When the reaction PHC(CH3)3* → PH* + H* + CH2C(CH3)2(g) (β-hydride elimination; the group's β H atom goes to a surface Sb atom that is three or more bonds from its site) at two bonded surface atoms (Ga-PHC(CH3)3 and Sb-H) on otherwise uncovered (110) surface of GaSb (A = 1.58 nm² per surface cell) is calculated with rev-vdW-DF2//r2SCAN+rVV10 (remark: not checked against measurements), the reaction energy to the separated products is 2.72 eV, the surface reaction energy excluding product desorption is 2.45 eV and the desorption energy of the gaseous product is 0.28 eV.
When the reaction HN(CH₃)₂* → N(CH₃)₂* + H* on Al-terminated D023-ZrAl₃(110) is calculated with RPBE//rev-vdW-DF2 (remark: not checked against measurements), the ΔE_rxn (species adsorbed separately) is -0.47 eV.
We ran HSE06-D3(BJ)//r2SCAN+rVV10 on the etch step (*N)2SiF2 + HF(g) + H2O(g) → (*N)SiF3 + *NH + H2O(g) (HF breaking the Si-N back bond, with H2O as the proton's relay; once the site has reacted with 1 HF; the site also has a dative bond to *NH2) on β-Si₃N₄(0001) with a mixed termination of 6.0 OH nm⁻² and 6.0 NH nm⁻² (simulation cell of 1.50 nm²) (remark: not checked against measurements; other bonds change too; the surface is metastable, as it has a lower form) and found that its ΔE on going from isolated reactants to isolated products at the preferred site among those tested is -1.58 eV.
We ran rev-vdW-DF2 on SiHI₂* → SiI₂* + H* on Ru/Si-terminated CsCl-type RuSi(110) with 10.3 Si/nm² preadsorbed (in-plane cell area 0.97 nm²) (remark: not checked against measurements) and found that its ΔE_rxn (species adsorbed separately) is -0.68 eV.
We ran RPBE//r2SCAN+rVV10 on the etch step *Zr + *OH + HCl(g) + H2O(g) → *Zr-Cl + H2O(g) + H2O(g) (HCl turning OH into H2O, with H2O as the proton's relay) on hydroxylated m-ZrO₂(001), bridging OH 7.5 nm⁻² (simulation cell of 1.07 nm²) (remark: not checked against measurements) and found that its ΣE(isolated products) − ΣE(isolated reactants) is -0.06 eV, its ΔE on going from isolated reactants to isolated products at the preferred site among those tested is 0.07 eV and its energy of the adsorbed products relative to the separated reactants is -0.72 eV.
We ran optB88-vdW//rev-vdW-DF2 on the reaction chd* → cyclo[CH2CHCHCHCHCH]* + H* on Si/Ti-terminated C54-TiSi2(131) (axes a < b < c) (chd: 1,3-cyclohexadiene) (remark: not checked against measurements) and found that its ΔE_rxn (species adsorbed separately) is 0.14 eV.
We ran r2SCAN+rVV10 on the etch step (*AsF)(*F)2InF → the surface without it + InF3(g) (InF3 leaving; once the site has reacted with 3 F2) on (110)-oriented InAs with a clean surface (surface area of 1.57 nm² per cell) (remark: not checked against measurements; it's only for a move to another site) and found that its reaction energy excluding product desorption is 0.00 eV.
When the etch step *OH + *OH → *O + H2O(g) (H2O forming from OH and a neighbouring OH; once the site has reacted with 2 HBr) on (110)-oriented RuO₂ with a clean surface (surface area of 1.18 nm² per cell) is calculated with rev-vdW-DF2//r2SCAN+rVV10 (remark: not checked against measurements; its electronic state is in doubt; other bonds change too; r2SCAN+rVV10's magnetism here may be an artefact; the initial surface may have a lower form), the reaction energy to the separated products, at the best site found is 1.68 eV.
When the reaction Rh(acac)(cod)* → Rh(cyclo[CH2CH2CHCHCH2CHCHCH])(acac)* + H* on Rh(211) (acac: acetylacetonate, cod: 1,5-cyclooctadiene) is calculated with rev-vdW-DF2 (remark: this method puts whole depositions too far uphill; an adsorbate's ring lies on the surface, and has nearly left its metal), the ΔE_rxn (species adsorbed separately) is -0.77 eV.
We ran rev-vdW-DF2 on HCOOH* dissociation to COOH* + H* on CH₂CHCHCH₂/Ru(0001) with 2.0 CH₂CHCHCH₂ species/nm² (in-plane cell area 1.02 nm²) (remark: not checked against measurements) and found that its ΔE_rxn (species adsorbed separately) is -0.86 eV.
We ran r2SCAN+rVV10//rev-vdW-DF2 on bond scission in SiBrCH₃* to give CH₃* and SiBr* on ZrSi₂(021) with Si termination (axis convention c < a < b) (remark: not checked against measurements) and found that its ΔE_rxn (species adsorbed separately) is -0.61 eV.
We ran optB88-vdW//rev-vdW-DF2 on the reaction Al(N(CH3)2)3I* → Al(N(CH3)2)3* + I* on Al/Cu-terminated θ-CuAl2(101) (remark: this method puts whole depositions too far uphill) and found that its ΔE_rxn (species adsorbed separately) is -0.36 eV.
We ran PBE0-D3(BJ) on r2SCAN+rVV10 geometries on the reaction Ge-O + HBr → Ge-Br + H-O of one molecule with one Ge-O bond in GeO₂ in non-crystalline form (at a typical Ge–O–Ge linkage of 116°, breaking bond 1.76 Å, target Ge bonded to 4 O, leaving O to 2 Ge) (remark: the same calculation in r2SCAN+rVV10 missed its lab check on reaction energies; a learned potential made the glass; the attacked bond doesn't fully break) and found that its energy of reaction from the separated gas molecule and glass, negative when energetically favored is 0.59 eV.
We ran r2SCAN on r2SCAN+rVV10 geometries on the reaction S-S + HBr → S-Br + H-S of one molecule with one S-S bond in GeS₂ in non-crystalline form (lowest of all such bonds tested) (remark: the same calculation in r2SCAN+rVV10 missed its lab check on reaction energies; a learned potential made the glass) and found that its energy of reaction from the separated gas molecule and glass, negative when energetically favored is -0.38 eV.
When NH₃* dissociation to NH₂* + H* on PF₃/Mo(110) with 3.6 PF₃ species/nm² (in-plane cell area 1.12 nm²) is calculated with rev-vdW-DF2 (remark: not checked against measurements), the ΔE_rxn (species adsorbed separately) is -0.63 eV.
When the reaction O-Ta(NMe2)4* + NH2 → O-Ta(NMe2)3(NMeCH2)* + NH3 (hydrogen abstraction by a radical; following O-H* + Ta(NMe2)5 → O-Ta(NMe2)4* + HNMe2; the grafted Ta is bonded to one O of the surface) on α-cristobalite SiO₂(101) surface with 4.9 single silanol groups/nm² (in-plane supercell area of 1.63 nm²) is calculated with HSE06-D3(BJ)//r2SCAN+rVV10 (remark: not checked against measurements), the final-state energy with the by-product desorbed, referenced to the isolated reactants is -0.96 eV, the ΔE (separated reactants → adsorbed products, before desorption) is -1.08 eV and the desorption energy of the gas-phase product is 0.11 eV.